First-principles data

- surface reaction IrF6(ads) + BH2(ads) → IrF5(ads) + BH2F(ads) on Ir(111): rev-vdW-DF2 (remark: a reactant or product has no intact minimum; further bonds break past the saddle) Ir-F separation at the saddle point for the dissociating bond 1.95 Å, F···B distance in the TS geometry (bond making) 2.27 Å, transition-state imaginary-mode wavenumber with immobile slab atoms, sign dropped 42 cm^-1, net adsorbate charge at the transition state from Bader analysis -0.70 e, zero-point vibrational energy correction to the forward reaction barrier -0.01 eV